DFT results

crystal  space group  method  result
Ta4Be2C5  P-3m1, trigonal  DFT (r2SCAN)  r2SCAN electron-phonon resistivity at 300 K in the lowest-resistivity direction 24.84 uOhm cm; resistivity anisotropy ρ_max/ρ_min (r2SCAN) 3.43; phonon-limited resistivity at 77 K from the Ziman formula (r2SCAN) 4.78 uOhm cm; r2SCAN phonon-limited TCR at 300 K 0.403 % per K; τ_Drude (300 K, r2SCAN) 5.8 fs; unscreened plasma frequency ωp from the r²SCAN functional 5.10 eV
Zn4GaAl7  P3m1, trigonal  DFT (r2SCAN)  r2SCAN electron-phonon resistivity at 300 K in the lowest-resistivity direction 4.79 uOhm cm; resistivity anisotropy ρ_max/ρ_min (r2SCAN) 1.12; phonon-limited resistivity at 77 K from the Ziman formula (r2SCAN) 0.77 uOhm cm; r2SCAN phonon-limited TCR at 300 K 0.371 % per K; τ_Drude (300 K, r2SCAN) 8.9 fs; unscreened plasma frequency ωp from the r²SCAN functional 10.33 eV
Li3Pd2  R-3m  DFT (r2SCAN)  r2SCAN electron-phonon resistivity at 300 K in the lowest-resistivity direction 6.57 uOhm cm; resistivity anisotropy ρ_max/ρ_min (r2SCAN) 1.75; phonon-limited resistivity at 77 K from the Ziman formula (r2SCAN) 1.61 uOhm cm; r2SCAN phonon-limited TCR at 300 K 0.373 % per K; Drude relaxation time at 300 K 22.6 fs; unscreened plasma frequency ωp from the r²SCAN functional 4.84 eV
DyGaSb2  C2221, orthorhombic  DFT (r2SCAN)  r2SCAN electron-phonon resistivity at 300 K in the lowest-resistivity direction 21.88 uOhm cm; resistivity anisotropy ρ_max/ρ_min (r2SCAN) 8.14; electron-phonon resistivity at 77 K in the Ziman approximation 5.92 uOhm cm; r2SCAN phonon-limited TCR at 300 K 0.349 % per K; τ_Drude (300 K, r2SCAN) 12.2 fs; unscreened plasma frequency ωp from the r²SCAN functional 3.60 eV
ErHgTl  P63mc, hexagonal  DFT (r2SCAN)  r2SCAN electron-phonon resistivity at 300 K in the lowest-resistivity direction 33.17 uOhm cm; resistivity anisotropy ρ_max/ρ_min (r2SCAN) 3.24; phonon-limited resistivity at 77 K from the Ziman formula (r2SCAN) 9.92 uOhm cm; r2SCAN phonon-limited TCR at 300 K 0.339 % per K; Drude relaxation time at 300 K 23.3 fs; unscreened plasma frequency ωp from the r²SCAN functional 2.21 eV
DyCuZnGa2  I4mm, tetragonal  DFT (r2SCAN)  r2SCAN electron-phonon resistivity at 300 K in the lowest-resistivity direction 13.43 uOhm cm; resistivity anisotropy ρ_max/ρ_min (r2SCAN) 1.37; phonon-limited resistivity at 77 K from the Ziman formula (r2SCAN) 2.88 uOhm cm; r2SCAN phonon-limited TCR at 300 K 0.349 % per K; τ_Drude (300 K, r2SCAN) 8.4 fs; unscreened plasma frequency ωp from the r²SCAN functional 6.27 eV
CaCuZn4  P-6m2, hexagonal  DFT (r2SCAN)  r2SCAN electron-phonon resistivity at 300 K in the lowest-resistivity direction 11.23 uOhm cm; resistivity anisotropy ρ_max/ρ_min (r2SCAN) 1.82; phonon-limited resistivity at 77 K from the Ziman formula (r2SCAN) 2.94 uOhm cm; r2SCAN phonon-limited TCR at 300 K 0.352 % per K; τ_Drude (300 K, r2SCAN) 7.5 fs; unscreened plasma frequency ωp from the r²SCAN functional 6.38 eV
Ni4Be3Si2  R-3m, rhombohedral  DFT (r2SCAN)  r2SCAN electron-phonon resistivity at 300 K in the lowest-resistivity direction 9.31 uOhm cm; resistivity anisotropy ρ_max/ρ_min (r2SCAN) 1.36; phonon-limited resistivity at 77 K from the Ziman formula (r2SCAN) 0.87 uOhm cm; r2SCAN phonon-limited TCR at 300 K 0.432 % per K; τ_Drude (300 K, r2SCAN) 17.3 fs; unscreened plasma frequency ωp from the r²SCAN functional 5.26 eV
In3SnO6  R3, rhombohedral  DFT (r2SCAN)  r2SCAN electron-phonon resistivity at 300 K in the lowest-resistivity direction 49.65 uOhm cm; resistivity anisotropy ρ_max/ρ_min (r2SCAN) 1.21; phonon-limited resistivity at 77 K from the Ziman formula (r2SCAN) 5.55 uOhm cm; r2SCAN phonon-limited TCR at 300 K 0.408 % per K; τ_Drude (300 K, r2SCAN) 7.9 fs; unscreened plasma frequency ωp from the r²SCAN functional 3.44 eV
VReB2  Amm2, orthorhombic  DFT (r2SCAN)  r2SCAN electron-phonon resistivity at 300 K in the lowest-resistivity direction 13.39 uOhm cm; resistivity anisotropy ρ_max/ρ_min (r2SCAN) 1.73; phonon-limited resistivity at 77 K from the Ziman formula (r2SCAN) 1.88 uOhm cm; r2SCAN phonon-limited TCR at 300 K 0.415 % per K; τ_Drude (300 K, r2SCAN) 8.0 fs; unscreened plasma frequency ωp from the r²SCAN functional 6.06 eV
CaF2-type PtAl2  -  DFT (r2SCAN)  r2SCAN electron-phonon resistivity at 300 K in the lowest-resistivity direction 6.92 uOhm cm; resistivity anisotropy ρ_max/ρ_min (r2SCAN) 1.00; phonon-limited resistivity at 77 K from the Ziman formula (r2SCAN) 1.00 uOhm cm; r2SCAN phonon-limited TCR at 300 K 0.379 % per K; τ_Drude (300 K, r2SCAN) 10.6 fs; unscreened plasma frequency ωp from the r²SCAN functional 8.17 eV
NaAu2Tl  Pmma, orthorhombic  DFT (r2SCAN)  r2SCAN electron-phonon resistivity at 300 K in the lowest-resistivity direction 15.83 uOhm cm; resistivity anisotropy ρ_max/ρ_min (r2SCAN) 2.35; phonon-limited resistivity at 77 K from the Ziman formula (r2SCAN) 5.92 uOhm cm; r2SCAN phonon-limited TCR at 300 K 0.337 % per K; τ_Drude (300 K, r2SCAN) 7.7 fs; unscreened plasma frequency ωp from the r²SCAN functional 5.03 eV
SrPd4Cu5Zn4  I4/mcm, tetragonal  DFT (r2SCAN)  r2SCAN electron-phonon resistivity at 300 K in the lowest-resistivity direction 6.99 uOhm cm; resistivity anisotropy ρ_max/ρ_min (r2SCAN) 3.00; phonon-limited resistivity at 77 K from the Ziman formula (r2SCAN) 1.57 uOhm cm; r2SCAN phonon-limited TCR at 300 K 0.355 % per K; τ_Drude (300 K, r2SCAN) 22.1 fs; unscreened plasma frequency ωp from the r²SCAN functional 4.97 eV
Sc7O8  Fm-3m, cubic  DFT (r2SCAN)  r2SCAN electron-phonon resistivity at 300 K in the lowest-resistivity direction 33.50 uOhm cm; resistivity anisotropy ρ_max/ρ_min (r2SCAN) 1.00; electron-phonon resistivity at 77 K in the Ziman approximation 2.44 uOhm cm; r2SCAN phonon-limited TCR at 300 K 0.423 % per K; τ_Drude (300 K, r2SCAN) 6.8 fs; unscreened plasma frequency ωp from the r²SCAN functional 4.63 eV
Ti8C6N  Fm-3m, cubic  DFT (r2SCAN)  r2SCAN electron-phonon resistivity at 300 K in the lowest-resistivity direction 28.39 uOhm cm; resistivity anisotropy ρ_max/ρ_min (r2SCAN) 1.00; electron-phonon resistivity at 77 K in the Ziman approximation 1.15 uOhm cm; r2SCAN phonon-limited TCR at 300 K 0.527 % per K; τ_Drude (300 K, r2SCAN) 14.9 fs; unscreened plasma frequency ωp from the r²SCAN functional 3.40 eV
Sc4O5  I4/m, tetragonal  DFT (r2SCAN)  r2SCAN electron-phonon resistivity at 300 K in the lowest-resistivity direction 21.26 uOhm cm; resistivity anisotropy ρ_max/ρ_min (r2SCAN) 1.77; phonon-limited resistivity at 77 K from the Ziman formula (r2SCAN) 1.43 uOhm cm; r2SCAN phonon-limited TCR at 300 K 0.460 % per K; τ_Drude (300 K, r2SCAN) 9.1 fs; unscreened plasma frequency ωp from the r²SCAN functional 4.23 eV
CrB-type CaSi  -  DFT (r2SCAN)  r2SCAN electron-phonon resistivity at 300 K in the lowest-resistivity direction 23.69 uOhm cm; resistivity anisotropy ρ_max/ρ_min (r2SCAN) 2.89; phonon-limited resistivity at 77 K from the Ziman formula (r2SCAN) 3.74 uOhm cm; r2SCAN phonon-limited TCR at 300 K 0.392 % per K; τ_Drude (300 K, r2SCAN) 18.1 fs; unscreened plasma frequency ωp from the r²SCAN functional 2.71 eV
ScTi2N3  Immm, orthorhombic  DFT (r2SCAN)  r2SCAN electron-phonon resistivity at 300 K in the lowest-resistivity direction 16.70 uOhm cm; resistivity anisotropy ρ_max/ρ_min (r2SCAN) 1.31; phonon-limited resistivity at 77 K from the Ziman formula (r2SCAN) 1.26 uOhm cm; temperature coefficient of the phonon-limited resistivity at 300 K 0.454 % per K; τ_Drude (300 K, r2SCAN) 7.0 fs; unscreened plasma frequency ωp from the r²SCAN functional 6.08 eV
CaB4  P4/mbm, tetragonal  DFT (r2SCAN)  r2SCAN electron-phonon resistivity at 300 K in the lowest-resistivity direction 22.59 uOhm cm; resistivity anisotropy ρ_max/ρ_min (r2SCAN) 1.22; electron-phonon resistivity at 77 K in the Ziman approximation 1.79 uOhm cm; r2SCAN phonon-limited TCR at 300 K 0.523 % per K; τ_Drude (300 K, r2SCAN) 25.0 fs; unscreened plasma frequency ωp from the r²SCAN functional 2.77 eV
CaNiCuP2  I-4m2, tetragonal  DFT (r2SCAN)  r2SCAN electron-phonon resistivity at 300 K in the lowest-resistivity direction 11.62 uOhm cm; resistivity anisotropy ρ_max/ρ_min (r2SCAN) 1.28; phonon-limited resistivity at 77 K from the Ziman formula (r2SCAN) 1.82 uOhm cm; r2SCAN phonon-limited TCR at 300 K 0.381 % per K; τ_Drude (300 K, r2SCAN) 19.4 fs; unscreened plasma frequency ωp from the r²SCAN functional 4.30 eV
YB2C2  P4/mbm, tetragonal  DFT (r2SCAN)  r2SCAN electron-phonon resistivity at 300 K in the lowest-resistivity direction 16.70 uOhm cm; resistivity anisotropy ρ_max/ρ_min (r2SCAN) 1.03; phonon-limited resistivity at 77 K from the Ziman formula (r2SCAN) 1.11 uOhm cm; r2SCAN phonon-limited TCR at 300 K 0.482 % per K; τ_Drude (300 K, r2SCAN) 10.6 fs; unscreened plasma frequency ωp from the r²SCAN functional 5.22 eV
AlB2-type DyGa2  -  DFT (r2SCAN)  r2SCAN electron-phonon resistivity at 300 K in the lowest-resistivity direction 24.36 uOhm cm; resistivity anisotropy ρ_max/ρ_min (r2SCAN) 1.99; phonon-limited resistivity at 77 K from the Ziman formula (r2SCAN) 6.17 uOhm cm; r2SCAN phonon-limited TCR at 300 K 0.345 % per K; τ_Drude (300 K, r2SCAN) 6.9 fs; unscreened plasma frequency ωp from the r²SCAN functional 4.91 eV
CsCl-type NiAl  -  DFT (r2SCAN)  r2SCAN electron-phonon resistivity at 300 K in the lowest-resistivity direction 5.48 uOhm cm; resistivity anisotropy ρ_max/ρ_min (r2SCAN) 1.00; phonon-limited resistivity at 77 K from the Ziman formula (r2SCAN) 0.76 uOhm cm; r2SCAN phonon-limited TCR at 300 K 0.373 % per K; τ_Drude (300 K, r2SCAN) 16.8 fs; unscreened plasma frequency ωp from the r²SCAN functional 7.30 eV
ScZr4B4C3  P-3m1, trigonal  DFT (r2SCAN)  r2SCAN electron-phonon resistivity at 300 K in the lowest-resistivity direction 13.01 uOhm cm; resistivity anisotropy ρ_max/ρ_min (r2SCAN) 1.63; phonon-limited resistivity at 77 K from the Ziman formula (r2SCAN) 0.62 uOhm cm; temperature coefficient of the phonon-limited resistivity at 300 K 0.527 % per K; τ_Drude (300 K, r2SCAN) 29.4 fs; unscreened plasma frequency ωp from the r²SCAN functional 3.34 eV